DFT results

[r²SCAN] orthorhombic NbTiSiGe (Pmmm) (remark: doubtful: it includes the strain energy of another functional's geometry): energy of formation = -0.41 eV per atom
[PET-MAD-S 1.6 (machine-learned potential)] orthorhombic Nb2Ti6Si7Ge (Pmmm): energy of formation = -0.46 eV per atom
[DFT-LDA] BaPb2Sn3O9 (P4/mmm): energy of formation = -2.05 eV per atom
[SevenNet-l3i5 (machine-learned potential)] monoclinic ordered Ge0.5Si0.5O2 (C2), ordering with C2 symmetry, 12% of pairs unlike (remark: doubtful: the cells may differ in a second way, such as a distortion that only some of them made, so their differences needn't come from the stated change): energy of formation = -2.20 eV per atom
[revTPSS] orthorhombic Ru3Ir (Pmm2) (remark: doubtful: it includes the strain energy of another functional's geometry): energy of formation = -0.04 eV per atom
[DFT-LDA] trigonal Sn2Si4C3Ge3 (P3m1) (remark: doubtful: it includes the strain energy of another functional's geometry): energy of formation = 0.44 eV per atom
[PBE+D3(BJ)] cubic Cu4SnP4 (P-43m) (remark: doubtful: it includes the strain energy of another functional's geometry): energy of formation = 0.16 eV per atom
[PBE+D3] GeSiAs2Cl2 (C2): energy of formation = -0.19 eV per atom
[TPSS] Ta2O5 (Pbam) (remark: doubtful: it includes the strain energy of another functional's geometry): energy of formation = -2.74 eV per atom [measured: Ta2O5 (phase not stated): formation enthalpy -2047 kJ/mol (298 K)]
[PET-MAD-S 1.6 (machine-learned potential)] cubic In6NI3 (Fm-3m): energy of formation = 0.09 eV per atom
[RPBE] rutile tantalum dioxide (P4_2/mnm): energy of formation = -2.40 eV per atom
[DFT-LDA] trigonal MgCdZn2O4 (P3m1), ordering with P3m1 symmetry, 10% of pairs unlike: energy of formation = -1.74 eV per atom
[r²SCAN+rVV10] halite (sodium chloride): energy of formation = -2.15 eV per atom [measured: formation enthalpy -411.3 kJ/mol (cubic, 298 K)]
[GGA-PBE] orthorhombic LaCoIn2 (Cmcm): energy of formation = -0.25 eV per atom
[GGA-PBE] trigonal InScF6 (P-3m1): energy of formation = -3.11 eV per atom
[GGA-PBE] trigonal ZnGeNAs (P3m1): energy of formation = 0.32 eV per atom
[LAK] monoclinic Ta2Nb2CN3 (Cm) (remark: doubtful: it includes the strain energy of another functional's geometry): energy of formation = -0.66 eV per atom
[PBE+U] tetragonal Tl2MnF6 (P4_2/mnm): energy of formation = -2.33 eV per atom
[vdW-DF-C09] trigonal PbSiCSn (P3m1) (remark: doubtful: it includes the strain energy of another functional's geometry): energy of formation = 0.41 eV per atom
[r²SCAN] In4P2AsSb (I-42m): energy of formation = -0.31 eV per atom
[DFT-LDA] orthorhombic ScB3N4 (Pmm2): energy of formation = -0.79 eV per atom
[WC] tetragonal Hf3NbO8 (P-4m2) (remark: doubtful: it includes the strain energy of another functional's geometry): energy of formation = -3.25 eV per atom
[MS2] tetragonal Ca6CP2Te (P4/mmm) (remark: doubtful: it includes the strain energy of another functional's geometry): energy of formation = -0.38 eV per atom
[PET-OMat-S (machine-learned potential)] trigonal AuInSn (P3m1) (remark: doubtful: it relaxed to a cell whose proportions differ from the given one's by over 8%): energy of formation = -0.13 eV per atom